Calculated properties

According to r²SCAN+rVV10, triclinic C₄H₄BrCu₃N₆ (P1̄, #2) has an electron effective mass along an axis tilted 2 degrees from [11̄1̄] of 1.1 m₀, an electron effective mass along an axis tilted 30 degrees from [111̄] of 2.5 m₀ and an effective mass of electrons at an angle of 24° to the crystallographic a axis of 8.8 m₀.